{"formula": "abstraction reaction ReCl₅ + H → ReCl₄ + HCl in the gas phase", "xc": "PBE0-D3(BJ)//ωB97X-D3(BJ)", "remark": "the same calculation in ωB97M-V missed its lab check on activation energies; strong spin-orbit coupling is left out", "activation enthalpy at 298 K (from separated reactants, quartet path) [kJ/mol]": 19.7}
{"formula": "protonolysis reaction TiCl₄(g) + CH₃OH(g) → Ti(CH₃O)Cl₃(g) + HCl(g)", "xc": "PBE0-D3(BJ)//ωB97X-D3(BJ)", "remark": "the same calculation in ωB97M-V missed its lab check on activation energies", "activation enthalpy at 298 K (from separated reactants, singlet path) [kJ/mol]": 13.8}
{"formula": "TiF₄ + HN(CH₃)₂ → Ti(N(CH₃)₂)F₃ + HF (protonolysis, gas phase)", "xc": "CCSD(T)//ωB97X-D3(BJ)", "remark": "the same calculation in ωB97M-V missed its lab check on activation energies; the saddle lies below the separated products; its basis overbinds saddles with such heavy atoms, so the barrier is probably too low", "activation enthalpy at 298 K (from separated reactants, singlet path) [kJ/mol]": 48.0}
{"formula": "the gas-phase silylation TiBr4 + Si2H6 → Ti(SiH3)Br3 + SiH3Br", "xc": "PBE0-D3(BJ)//ωB97X-D3(BJ)", "remark": "not checked against measurements", "activation enthalpy at 298 K (from separated reactants, singlet path) [kJ/mol]": 145.0}
{"formula": "gas-phase formation of TaHF₄ and SiHCl₂F from TaF₅ and SiH₂Cl₂ via ligand exchange", "xc": "PBE0-D3(BJ)//ωB97X-D3(BJ)", "remark": "not checked against measurements", "activation enthalpy at 298 K (from separated reactants, singlet path) [kJ/mol]": 59.4}
{"formula": "gas-phase reaction AlH2(EtCp) → AlH + cyclo[C(CH2CH3)CHCH2CHCH]", "xc": "RPBE//PBE0-D3(BJ)", "remark": "the same calculation in ωB97M-V missed its lab check on main-group barriers; a bond opens before this saddle, over an unknown barrier", "activation enthalpy at 298 K (one step) [kJ/mol]": 168.4}
{"formula": "gas-phase reaction SiMe3(NC4H8) + HF → SiMe2F(NC4H8) + CH4", "case": "NC4H8: pyrrolidino", "xc": "r2SCAN-D4//PBE0-D3(BJ)", "remark": "not checked against measurements; the barrier from the reactants' complex may be much higher", "activation enthalpy at 298 K (one step, from separated reactants) [kJ/mol]": 106.5}
{"formula": "gas-phase reaction Al(iPr-amd)Cl2 → Al(CH3)Cl2 + CH3CH(CH3)NCNCH(CH3)CH3", "case": "iPr-amd: N,N'-diisopropylacetamidinate", "xc": "ωB97M(2)//PBE0-D3(BJ)", "remark": "the same calculation in ωB97M-V missed its lab check on main-group barriers; the saddle lies below the separated products; a bond opens before this saddle, over an unknown barrier", "activation enthalpy at 298 K (one step) [kJ/mol]": 256.0}
{"formula": "gas-phase protolysis Rh(acac)(cod) + N2H4 → Rh(NH2NH)(cod) + Hacac", "case": "Hacac: acetylacetone (enol), acac: acetylacetonate, cod: 1,5-cyclooctadiene", "xc": "PBE0-D3(BJ)//ωB97X-D3(BJ)", "remark": "the same calculation in ωB97M-V missed its lab check on activation energies; the saddle lies below the separated products", "activation enthalpy at 298 K (from separated reactants, singlet path) [kJ/mol]": 55.4}
{"formula": "gas-phase reaction InH2(NHtBu) → InH + tBuNH2", "xc": "ωB97M(2)//PBE0-D3(BJ)", "remark": "not checked against measurements", "activation enthalpy at 298 K (one step) [kJ/mol]": 202.8}
{"formula": "protonolysis reaction MoCl₅(g) + CH₃OH(g) → Mo(CH₃O)Cl₄(g) + HCl(g)", "xc": "ωB97M-V//ωB97X-D3(BJ)", "remark": "this method missed its lab check on activation energies", "activation enthalpy at 298 K (from separated reactants, doublet path) [kJ/mol]": -1.7}
{"formula": "the gas-phase reaction SnH3(NCO) → SnH2 + HNCO", "xc": "ωB97M(2)//PBE0-D3(BJ)", "remark": "not checked against measurements", "activation enthalpy at 298 K (one step) [kJ/mol]": 223.5}
{"formula": "gas-phase reaction AlH2(NiPr2) → AlH2(NHiPr) + propene", "xc": "PBE0-D3(BJ)", "remark": "not checked against measurements", "activation enthalpy at 298 K (one step) [kJ/mol]": 280.3, "activation entropy at 298 K and 1 bar (one step) [J/(mol K)]": 3}
{"formula": "gas-phase reaction Si(CH3)3(OCH3) + cyclo[CH2SiH2CH2SiH2] → Si(CH3)3(CH2SiH2CH2SiH2OCH3)", "case": "second reactant: a molecular model of a carbosilane ring of two Si; surface modeled: a low-k organosilicate", "xc": "PW6B95-D3(BJ)//ωB97X-D3(BJ)", "remark": "not checked against measurements", "activation enthalpy at 298 K (from separated reactants, singlet path) [kJ/mol]": 153.4}
{"formula": "gas-phase reaction ZrBr4 + H2S → ZrBr3(SH) + HBr", "xc": "PBE0-D3(BJ)", "remark": "not checked against measurements; the saddle lies below the separated products; the barrier from the reactants' complex may be much higher", "activation enthalpy at 298 K (one step, from separated reactants) [kJ/mol]": 52.4, "activation entropy at 298 K and 1 bar (one step, from separated reactants) [J/(mol K)]": -131}
{"formula": "the gas-phase reaction NbBr5 + NH3 → NbBr4(NH2) + HBr", "xc": "CCSD(T)//PBE0-D3(BJ)", "remark": "not checked against measurements; the barrier from the reactants' complex may be much higher", "activation enthalpy at 298 K (one step, from separated reactants) [kJ/mol]": 33.4}